DFT results

Formula, System, Functional, Remark, net charge on O from ground-state IAO population analysis [e]
HfO2/nitrided SiO2 bilayer on a (001)-oriented silicon substrate, O atom (bonded to 2 Si at 1.62 to 1.72 Å with an angle of 151°; 1.7 Å from the defect's centre; 0.2 Å into the amorphous SiO2 from the Si/SiO2 interface at the channel's upper face) at a Si dangling bond (backed by two Si and one O) (charge -1; at the Si/SiO2 interface at the channel's upper face) in a stack, DFT-HSE06, one small model of the interface, -0.89
m-phase HfO2(001) on an amorphous SiO2 layer, O atom (bonded to 1 H at 0.96 Å and 3 Hf at 2.18 to 2.28 Å; bonded to the added H; 4.5 Å into the monoclinic HfO2 from the interface) at interstitial H (charge +1; 4.8 Å into the monoclinic HfO2 from the interface) in a stack, DFT-HSE06, one small model of the interface, -0.73
bilayer of a-HfO2 on top of a-Al2O3, O atom (bonded to 2 Al at 1.85 to 1.91 Å and 2 Hf at 2.16 to 2.24 Å; 0.2 Å into the amorphous HfO2 from the interface) in a stack, DFT-HSE06, one small model of the interface, -0.83
nitrogen-containing SiO2 on the (110) surface of silicon, O atom (bonded to 2 Si at 1.55 to 1.67 Å with an angle of 151°; 1.5 Å from the defect's centre; 5.7 Å into the amorphous SiO2 from the interface) at a Si dangling bond (backed by three O) (charge +1; 5.7 Å into the amorphous SiO2 from the interface) in a stack, DFT-HSE06, one small model of the interface, -0.88
amorphous InGaZnO4 capped with amorphous SiO2 (model no. 2), "O atom (bonded to 1 H at 1.00 Å, 1 Zn at 1.87 Å and 1 In at 2.03 Å; bonded to the added H; 5.1 Å into the amorphous InGaZnO4 from the interface) at W on Ga's site with added H (charge +4; 5.9 Å into the amorphous InGaZnO4 from the interface) in a stack", DFT-HSE06, one small model of the interface; includes a wider rearrangement of the stack, -0.91